Calculated properties

With GFN1-xTB (tight binding), we obtain for ordered AlSb0.25P0.25As0.5 in Pm, monoclinic (-2% biaxial strain in the (001) plane) (remark: without LO-TO splitting) a highest zone-center phonon frequency of 434 cm-1.